Computed values

DFT-r2SCAN gives GeHf2N [P63/mmc] (-2.4% (0001) biaxial strain) a strain normal to the (0001) plane of 2.676 %. DFT-r2SCAN gives AgF [P63/mmc] (+2.4% biaxial strain in the (0001) plane) a strain normal to the (0001) plane of -2.621 %. DFT-r2SCAN predicts that Mg2Ti3 [R-3m] (-2.4% (0001) biaxial strain) has a strain normal to the (0001) plane of 1.971 %. DFT-r2SCAN gives AlN3Sc2 [P-3m1] (+2.4% (0001) biaxial strain) a strain normal to the (0001) plane of -0.881 %. DFT-r2SCAN gives C4SiTa2W [P3m1] (-1.6% (0001) biaxial strain) a strain normal to the (0001) plane of 1.287 %. DFT-r2SCAN predicts that In3GaP2Sb2 [R3m] (+2.4% biaxial strain in the (0001) plane) has a strain normal to the (0001) plane of -1.224 %. DFT-r2SCAN predicts that ordered MgSe0.5Te0.5 [R3m] (-1.2% (0001) biaxial strain) has a strain normal to the (0001) plane of 0.910 %. DFT-r2SCAN gives Al2As2GaP [P3m1] (+2.4% (0001) biaxial strain) a strain normal to the (0001) plane of -1.097 %.